* MgPdSi [P2<sub>1</sub>/c, #14], (010) surface plane, top layer MgPdSi, then MgPdSi: r2SCAN outward relaxation of surface Pd atoms relative to the slab center -0.31 angstrom, outward relaxation of surface Mg atoms relative to the slab center -0.14 angstrom, outward relaxation of surface Si atoms relative to the slab center 0.00 angstrom